Simulation summary

## Y3Pt2Ag3 (P-62m)
PBEsol results
ΔHf: -0.73 eV atom⁻¹

## BaLuCuTe3 (Cmcm)
PET-OMAD-S (machine-learned potential) results
bulk modulus B0: 37 GPa